(Al, Ta)-codoped t-ZrO2 (P42/nmc) with dopants on 12.5% and 12.5% of cation sites, respectively (fully relaxed Zr24Al4Ta4O64 supercell, one special quasi-random structure) was studied in r²SCAN+rVV10 (remark: the tetragonal cell is distorted, and is tetragonal only on average), where its CN_eff(O) equals 2.9 and its mean O bond length equals 2.067 Å.

Within r²SCAN+rVV10, Pca2₁ Hf0.5Zr0.5O2 with 6.25% Al on cation sites, compensated by vacancies on 1.56% of O sites (in-plane lattice fixed to the polar phase's (001) plane at -3% biaxial strain, most stable orientation of this phase, one Hf15Zr15Al2O63 special quasirandom structure) is found to have a CN_eff(O) of 3.3 and a mean O bond length of 2.105 Å.

antipolar orthorhombic (Pbca) HfO2 with In on 12.5% of the cation sites and Nb on 12.5% of the cation sites (stress-free, one quasi-random Hf24In4Nb4O64 cell) was studied in r²SCAN+rVV10, where its CN_eff(O) equals 3.4 and its mean O bond length equals 2.123 Å.

Within r²SCAN+rVV10, monoclinic P21/c Hf0.5Zr0.5O2 with 6.25% cation-site La doping and 1.56% of O sites vacant for charge compensation (in-plane lattice fixed to the polar phase's (001) plane at +1% biaxial strain, most stable orientation of this phase, one Hf15Zr15La2O63 special quasirandom structure) is found to have a CN_eff(O) of 3.4 and a mean O bond length of 2.147 Å.